Simulation summary

Task: estimate the r2SCAN result for Na2 O3 S1 in P-3, no. 147.
Answer: average phonon frequency of the Na atoms 181 cm-1, average phonon frequency of the S atoms 513 cm-1 and average phonon frequency of the O atoms 429 cm-1

Q: What does r2SCAN+U give for Mo1 O6 Ti1 V2 in R3, no. 146?
A: The average phonon frequency of the Ti atoms is 287 cm-1, the average phonon frequency of the V atoms is 269 cm-1, the average phonon frequency of the Mo atoms is 222 cm-1 and the average phonon frequency of the O atoms is 436 cm-1.

Task: estimate the r2SCAN result for O4 Sn1 Ti1 in Cm, no. 8.
Answer: average phonon frequency of the Ti atoms 294 cm-1, average phonon frequency of the Sn atoms 208 cm-1 and average phonon frequency of the O atoms 454 cm-1

Task: estimate the r2SCAN result for KSi in I41/acd.
Answer: average phonon frequency of the K atoms 101 cm-1 and average phonon frequency of the Si atoms 234 cm-1

Task: estimate the r2SCAN result for HgBeSe2 in I-42d.
Answer: average phonon frequency of the Hg atoms 62 cm-1, average phonon frequency of the Be atoms 437 cm-1 and average phonon frequency of the Se atoms 156 cm-1

Task: estimate the r2SCAN result for warwickite-type MgScO(BO3).
Answer: average phonon frequency of the Mg atoms 314 cm-1, average phonon frequency of the Sc atoms 291 cm-1, average phonon frequency of the B atoms 902 cm-1 and average phonon frequency of the O atoms 493 cm-1

Q: What does r2SCAN+rVV10 give for Ag1 P1 Se3 in C2/m, no. 12?
A: The average phonon frequency of the Ag atoms is 63 cm-1, the average phonon frequency of the P atoms is 352 cm-1 and the average phonon frequency of the Se atoms is 133 cm-1.

Q: What does r2SCAN give for ordered ZnSe0.2S0.8 in I-4m2, no. 119?
A: The average phonon frequency of the Zn atoms is 150 cm-1, the average phonon frequency of the Se atoms is 167 cm-1 and the average phonon frequency of the S atoms is 273 cm-1.

Q: What does r2SCAN give for Ba2 Ca1 Cu2 Hg1 O6 in P4/mmm, no. 123?
A: The average phonon frequency of the Ba atoms is 108 cm-1, the average phonon frequency of the Ca atoms is 216 cm-1, the average phonon frequency of the Cu atoms is 223 cm-1, the average phonon frequency of the Hg atoms is 84 cm-1 and the average phonon frequency of the O atoms is 352 cm-1.

Q: What does r2SCAN give for Ca2 O6 Rh1 Sn1 in P2_1/c, no. 14?
A: The centroid of the phonon DOS is 337 cm-1, the ΘD from the first moment of the phonon DOS is 646 K, the largest phonon DOS gap is 46 cm-1, the zero-point energy is 62.7 meV/atom and the specific heat at constant volume at 298 K is 0.494 J/(g K).

Task: estimate the r2SCAN result for Ag3 F6 Zn1 in P2_1/c, no. 14.
Answer: average phonon frequency of the Ag atoms 100 cm-1, average phonon frequency of the Zn atoms 187 cm-1 and average phonon frequency of the F atoms 235 cm-1

Task: estimate the r2SCAN+U result for Ca4 Mn1 O5 in I4/m, no. 87.
Answer: average phonon frequency of the Ca atoms 247 cm-1, average phonon frequency of the Mn atoms 151 cm-1 and average phonon frequency of the O atoms 347 cm-1